Calculated properties

crystal; space group; system; functional; remark; result
bare Ru(0001) slab; -; "reaction Ru(EtCp)(dmpd) → C14H19Ru* + H* (by C-H scission; Ru(EtCp)(dmpd) = (2,4-dimethylpentadienyl)(ethylcyclopentadienyl)ruthenium) at a full inhibitor layer of pyridine (bound by pyridine → pyridine*; 2.5 per nm²), less one molecule per cell,, 1.57 nm² cell"; r2SCAN+rVV10; "not checked against measurements; an unconfirmed saddle"; "TS energy relative to separated reactants -1.05 eV; E_a from the adsorbed state 0.24 eV; inhibitor-induced shift in transition-state energy (inhibited minus uninhibited surface, each at its best site) 0.60 eV"
bare W(110) slab; -; "reaction Mo(NMe2)4 → C8H23MoN4* + H* (by C-H scission; Mo(NMe2)4 = tetrakis(dimethylamido)molybdenum) at a full inhibitor layer of (dimethylamino)trimethylsilane (bound by SiMe3(NMe2) → SiC5H14N* + ½ H2; 2.0 per nm²), 1.48 nm² cell, gas at 10 Pa"; transition-state theory on rev-vdW-DF2//r2SCAN+rVV10; "not checked against measurements; an unconfirmed saddle; with estimated vibrations"; "Arrhenius activation energy of the reaction from the adsorbed state at 250 °C 1.45 eV; log10[k(250 °C)/s⁻¹] for the adsorbed precursor state reacting -5.4; log10 of the reaction probability per impingement at T = 250 °C -20.0"
orthorhombic nickel digermanide (NiGe2); Cmce; r2SCAN structure, axes c < b < a; r2SCAN with spin–orbit coupling + Boltzmann transport with a constant mean free path; the same calculation in r2SCAN missed its lab check; "ordinary Hall coefficient for B ∥ a and ω_cτ ≪ 1 at 295 K (R_H < 0 for electrons) 4.13 ×10⁻¹⁰ m³/C; ordinary Hall coefficient R_0 at 295 K in a weak field parallel to b (negative for electron-like carriers) -1.11 ×10⁻¹⁰ m³/C; ordinary Hall coefficient R_0 in the low-field limit (T = 295 K, H ∥ c, negative for electrons) -1.62 ×10⁻¹⁰ m³/C; orientationally averaged weak-field ordinary Hall coefficient at 295 K 0.468 ×10⁻¹⁰ m³/C"
Σ17(410)[001] STGB in diamond-cubic Ge; -; -; HSE06; not checked against measurements; GB energy 0.554 J/m2
interstitial H in amorphous In-Zn-O with an In/Zn atomic ratio of 2/1; -; 168-atom sample no. 2; DD-PBE0; "a learned potential made the glass; not checked against measurements"; "(+1/-1) transition level below the conduction band minimum (most stable site for each charge state, hydride only for charge -1) -1.01 eV; thermodynamic (+1/-1) level measured downwards from the conduction band minimum, with the site optimized separately for each charge state -0.60 eV"
amorphous indium gallium zinc oxide with an atomic ratio of In:Ga:Zn = 5:1:3; -; "O atom (neighbours Zn at 1.88 Å (which has 3 O), Zn at 2.05 Å (5 O), In at 2.07 Å (4 O); H at 2.26 Å; 2.26 Å from the defect) at an O vacancy holding one H (charge -1; as H on metal; the missing O was bonded to 1 Ga and 2 Zn; nearest metals In at 1.6 Å, In at 1.8 Å, Zn at 1.9 Å, Zn at 3.5 Å and In at 3.6 Å)"; r²SCAN; "not checked against measurements; a learned potential made the glass; it may ionize in a larger cell; metals trap two of the electrons, and in HSE06 such forms are almost never as stable as charge +1; without the cell's charged background, about 0.2 eV higher per unit of positive charge; with the core hole its sign may differ"; "initial-state contribution to the O 1s binding energy shift from the average over O atoms in the defect-free film -0.95 eV; initial-state O 1s core-level binding energy shift relative to the same atom in the defect-free structure -0.82 eV"
the aqueous cleavage of the Si-Si bond of Si(OSiH3)(SiH3)(OH)-SiH3 (a cluster model of silicon with oxygen) by water; -; 3 further explicit waters, in pure water, associative path; ωB97M-V/C-PCM//B3LYP-D4; this method missed its lab check; "Gibbs free energy of the reactant complex relative to the separated reactants at 25 °C 20.0 kJ/mol; Gibbs free energy of the first intermediate (adduct) relative to the separated reactants at 25 °C 93.9 kJ/mol; Gibbs free energy of TS2 (Si–Si bond cleavage) relative to the separated reactants at 25 °C 97.6 kJ/mol; free energy of intermediate 2, with the bond cleaved and a new group on the centre, relative to the isolated reactants at 25 °C 80.1 kJ/mol; Gibbs free energy of the product complex relative to the separated reactants at 25 °C -99.2 kJ/mol"
gaseous Se(SiH3)Cl; -; name: chloro(silyl)selenium; ωB97M-V//ωB97X-D3(BJ); -; "Se 4p AO contribution to the excess-electron MO (optimized anion) 63 %; Cl 3p AO contribution to the excess-electron MO (optimized anion) 32 %; RMS radius of the excess-electron orbital in the relaxed anion 2.0 Å"
SiH3(NEt2) adsorbed on α-cristobalite SiO2(101) with 4.9 single silanols per nm²; -; coverage 0.61 per nm², intact; RPBE-D3//r2SCAN+rVV10; the same calculation in r2SCAN+rVV10 missed its lab check; E_ad (negative values indicate attraction to the surface) -0.81 eV
SiO2 on Si(001) under 1.5% biaxial tension; -; mean line of the regular Si atoms inside the Si in a stack; r2SCAN ΔSCF on HSE06 geometries; one small model of the interface; Si 2p CEBE (zero at E_V of Si, scale calibrated to one measured line) 99.43 eV
amorphous In2O3; -; "H atom (of a hydroxyl; nearest O at 0.997 and 1.66 Å; its O has In at 2.13 Å (which has 6 O), In at 2.29 Å (6 O), In at 2.36 Å (6 O)) at interstitial H (charge -1; as a hydroxyl; nearest metals In at 2.6 Å, In at 2.7 Å, In at 2.8 Å, In at 2.9 Å and In at 2.9 Å)"; r²SCAN; "such values missed their lab check, which had only other elements; a learned potential made the glass; it may ionize in a larger cell; metals trap two of the electrons, and in HSE06 such forms are almost never as stable as charge +1; includes a lasting rearrangement of the glass"; "C_Q (e²qQ/h) of ²H 0.203 MHz; asymmetry parameter η of the electric field gradient tensor 0.05"
*(CH3)2NNH2 → *CH3N(CH2)NH2 + *H over Ir(111); -; -; rev-vdW-DF2; -; "d_TS(C-H), breaking bond 1.52 Å; magnitude of the imaginary vibrational wavenumber at the saddle point, slab kept rigid 791 1/cm; net Bader charge of the adsorbate at the transition state 0.34 e; ZPE difference between transition state and initial state -0.17 eV"
Y2Zn17; R-3m; r2SCAN structure; HSE06 + Boltzmann transport with a constant mean free path; "the same calculation in r2SCAN missed its lab check; the mean Hall coefficient's sign depends on the scattering that is assumed; may not be converged"; "ordinary Hall coefficient for B ∥ a and ω_cτ ≪ 1 at 295 K (R_H < 0 for electrons) 0.544 ×10⁻¹⁰ m³/C; ordinary Hall coefficient R_0 in the low-field limit (T = 295 K, H ∥ c, negative for electrons) 2.05 ×10⁻¹⁰ m³/C; orientationally averaged weak-field ordinary Hall coefficient at 295 K 1.05 ×10⁻¹⁰ m³/C"
hydrogenated amorphous silicon carbide (SiC:H) with 42% H (modelled as Si40C44H60); -; one Xe atom, at one cell's bottleneck, in a ring of 10 Si and 10 C atoms, centred 1.31 Å from the nearest atom of the undisturbed glass, closest contact Xe to H 2.27 Å; PBE0-D3(BJ) on r2SCAN+rVV10 geometries; "not checked against measurements; the glass is a bond-switching model"; "permeation barrier (highest point on the lowest-barrier path through the glass, relative to the free gas) 3.33 eV; E_TS − E_min for diffusion (TS: highest point of the easiest path through the glass, min: lowest-energy site) 3.80 eV"
isolated neutral B–Ca atom pair; -; lowest electronic state found, relative to the separate atoms; scalar-relativistic MP2; not checked against measurements; "potential energy of interaction with the atoms 0.1 Å apart 7534.5 eV; potential energy of interaction with the atoms 0.125 Å apart 5308.2 eV; potential energy of interaction with the atoms 0.15 Å apart 3938.5 eV; potential energy of interaction with the atoms 0.2 Å apart 2375.7 eV; potential energy of interaction with the atoms 0.25 Å apart 1524.0 eV; potential energy of interaction with the atoms 0.3 Å apart 1016.9 eV"
product complex (PC) of MoOCl4(g) + Si(OSiH3)3(g) → MoOCl3(g) + SiCl(OSiH3)3(g); -; "doublet; second reactant: a molecular model of an E′ centre, which is a threefold Si with an unpaired electron; surface modeled: silica"; r2SCAN-D4//ωB97X-D3(BJ); not checked against measurements; relative enthalpy at 298 K (vs. separated reactants) -290.6 kJ/mol